Computed values

| crystal | symmetry | case | theory | remark | result |
|---|---|---|---|---|---|
| Li2Sb | P-62c, #190 | Ga at the Sb position (11-fold site), site fraction 1/12 | PBEsol | doubtful: the moment doesn't fit the electron count, so bands are partly filled on this k-mesh | calculated energy separation between the highest filled and lowest empty states 0.000 eV |
| YPd3Se4 | Pm-3n, #223 | neutral Pd-on-Se antisite, 32-atom host supercell | PBEsol | - | calculated energy separation between the highest filled and lowest empty states 0.000 eV |
| In2GaAs3 | P21, #4 | - | SCAN | - | calculated energy separation between the highest filled and lowest empty states 0.107 eV |
| Hf3Zr2SSe9 | P3m1 | Sb substituting for Se (site 1 of 9), 1 in 36 | HSE06+D3(BJ) | - | calculated energy separation between the highest filled and lowest empty states 0.000 eV |
| ordered W0.25Mo0.75Se1.5Te0.5 | P-6m2, #187 | neutral Se vacancy (site 3 of 3), 36-atom host supercell | r2SCAN+rVV10 | - | calculated energy separation between the highest filled and lowest empty states 0.100 eV |
| In6As5Sb | P-4m2, #115 | Zn at the In position (site 3 of 3), x_Zn = 16.7% | r2SCAN+D3(BJ) | - | calculated energy separation between the highest filled and lowest empty states 0.000 eV |
| ordered In0.75Ga0.25P0.5As0.5 | P-4m2, #115 | - | LDA | - | calculated energy separation between the highest filled and lowest empty states 0.000 eV |
| Cs2Li3Br5 | C2/m | Se substituting for Br (4-fold site), 1 in 15 | CAM-B3LYP | - | calculated energy separation between the highest filled and lowest empty states 5.071 eV; net spin magnetization integrated over the cell 1 Bohr magnetons; largest local spin magnetic moment μ_spin 0.492 Bohr magnetons |
| NaCaClBr2 | Cmcm | Se substituting for Br, 1 in 12 | SCAN0 | - | calculated energy separation between the highest filled and lowest empty states 3.406 eV; net spin magnetization integrated over the cell 1 Bohr magnetons; largest local spin magnetic moment μ_spin 0.530 Bohr magnetons |
| ordered PbS0.125Se0.875 | Pmmm, #47 | neutral Pb vacancy (site 4 of 4), 32-atom host supercell | LC-ωPBE | doubtful | calculated energy separation between the highest filled and lowest empty states 4.350 eV |
| MgAl2O4 | Cmcm | P substituting for Mg, 10% P | r2SCAN | - | calculated energy separation between the highest filled and lowest empty states 2.062 eV |
| Han purple (BaCuSi2O6) | I4/mmm, #139 | neutral H at an interstitial site, 40-atom host supercell | r2SCAN50 | - | calculated energy separation between the highest filled and lowest empty states 6.021 eV; net spin magnetization integrated over the cell 5 Bohr magnetons; largest local spin magnetic moment μ_spin 0.993 Bohr magnetons |
| Ca2CdI6 | C2/m, #12 | neutral I vacancy (next to 2 Ca and 1 Cd), 27-atom host supercell | r2SCAN0 | - | calculated energy separation between the highest filled and lowest empty states 1.839 eV; net spin magnetization integrated over the cell 1 Bohr magnetons; largest local spin magnetic moment μ_spin 0.374 Bohr magnetons |
| ordered PbSe0.5S0.5 | P4/mmm, #123 | As at the Se position, +0.75% biaxial strain in the (001) plane, 1/8 doping | LDA | - | calculated energy separation between the highest filled and lowest empty states 0.000 eV |
| ZrTi4S10 | P-3m1 | neutral O interstitial, 45-atom cell | BEEF-vdW | - | calculated energy separation between the highest filled and lowest empty states 0.000 eV |
| Mg2Hg4Se3Te3 | P1, #1 | Cd at the Hg position (site 3 of 4), site fraction 1/12 | BEEF-vdW | - | calculated energy separation between the highest filled and lowest empty states 0.024 eV |
| Cs4FeO3 | P-1 | neutral O interstitial, 32-atom cell | HSEsol | - | calculated energy separation between the highest filled and lowest empty states 1.531 eV; net spin magnetization integrated over the cell 16 Bohr magnetons; largest local spin magnetic moment μ_spin 3.879 Bohr magnetons |
| ordered In0.75Ga0.25Te0.125Se0.875 | - | neutral Ga-on-Se antisite (site 4 of 7) in a sheet, 32-atom host supercell | HSE06 | - | calculated energy separation between the highest filled and lowest empty states 0.000 eV |
| demicheleite-(Br) (BiSBr) | - | Se at the Br position, site fraction 1/8 | PBE0@PBE | - | calculated energy separation between the highest filled and lowest empty states 1.634 eV; net spin magnetization integrated over the cell 1 Bohr magnetons; largest local spin magnetic moment μ_spin 0.316 Bohr magnetons |
| NpO2 | Fm-3m | - | PBEsol+SOC | doubtful: the moment doesn't fit the electron count, so bands are partly filled on this k-mesh | calculated energy separation between the highest filled and lowest empty states 0.000 eV |
| B20 RuSi | - | Nb at the Ru position, site fraction 1/16 | optB88-vdW | - | calculated energy separation between the highest filled and lowest empty states 0.000 eV |
| K3NO3 | I4cm, #108 | Sr at the K position (6-fold site), x_Sr = 16.7% | M08-HX | - | calculated energy separation between the highest filled and lowest empty states 0.000 eV; net spin magnetization integrated over the cell 1 Bohr magnetons; largest local spin magnetic moment μ_spin 0.199 Bohr magnetons |
| Ca3SiO | Imma, #74 | Ti at the Ca position (11-fold site), site fraction 1/18 | HSE06 | doubtful: the moment doesn't fit the electron count, so bands are partly filled on this k-mesh | calculated energy separation between the highest filled and lowest empty states 0.000 eV; net spin magnetization integrated over the cell 1.75 Bohr magnetons; largest local spin magnetic moment μ_spin 1.375 Bohr magnetons |
| InGa4AlSb6 | Cm, #8 | - | PBEsol | - | calculated energy separation between the highest filled and lowest empty states 0.168 eV |